PET-OMAD-S (machine-learned potential) gives hexagonal Ta₂VN₃ (#187) a bulk modulus of 315 GPa. PBEsol predicts that trigonal SiC (#156) (+1% uniaxial strain along [1-100]) has an E(ε) − E(0) of 1.461 meV/atom and a uniaxial stress σ (positive in tension) of 4.400 GPa.